Simulation summary

Calculations on PbSr4O5 in C2/m (on the lattice of BaSr4O5) with r2SCAN (remark: doubtful) yield a hole effective mass m_h* harmonically averaged over directions of 4.169 m_0.

With r2SCAN, we obtain for TaMoSi2C4 in P3m1 (at 6 GPa) an a-axis length of 3.120 Å, a unit-cell edge length c of 10.95 Å, a crystallographic density D_x of 6.852 g/cm3, an avg. NN distance r_NN of 1.935 Å, a min. Mo–1NN distance of 2.007 Å and a longest Mo–neighbour distance in the first coordination sphere of 2.110 Å.

With PET-OMat-S (machine-learned potential), we obtain for V8N in P42/mnm an elastic tensor component C44 of 44.18 GPa, a VRH Poisson's ratio of 0.366, a polycrystalline longitudinal sound velocity of 6.572 km s⁻¹, a polycrystalline transverse sound velocity of 3.018 km s⁻¹ and a Debye temperature from elastic constants of 435.2 K.

Calculations on SnSi6C7 in Imm2 with evGW0@r²SCAN yield a calculated lowest direct bandgap of 1.691 eV.

With MACE-MPA-0 (machine-learned potential), we obtain for Ca4AgGeN2 in Amm2 a bulk elastic modulus of 52 GPa.

When USi2 (phase not stated) is measured, the formation enthalpy is -31 kcal/mol (298 K). With PET-OMat-S (machine-learned potential), we obtain for uranium disilicide in Cmmm a formation enthalpy of -0.26 eV atom⁻¹.

With r²SCAN+SOC, we obtain for Pd7Pb in Fm-3m (at 2 GPa) a calculated energy gap of 0.00 eV.

Calculations on C4H9NO4Se in Pc (+1.6% biaxial strain in the (001) plane, other dimensions held) with r²SCAN+D3(BJ) yield a m_e* of 2.43 m_0.